DFT results

Formula; Symmetry; System; Method; Remark; Conduction-band effective mass [m0]
SrPb3O4; No. 6; -; DFT (r2SCAN); -; 0.35
Li6PN; No. 164; 2:2 superlattice; AK13; -; 0.41
Li2GaAlSe4; I-42m; -; r²SCAN+D4+SOC; -; 0.23
CsInS2; No. 166; -; AM05; -; 0.22
Al2S2BrI; No. 25; -; r²SCAN+D4; doubtful; 0.43
ordered PbS0.8Te0.2; No. 12; -; DFT (PBEsol); doubtful: the gap is so narrow that the bands may be inverted; 0.12
Cs3Bi3Te2SSe3; No. 8; -; HISS; -; 0.22
Zr2Pt2GeSi; No. 160; -; DFT (r2SCAN); -; 1.13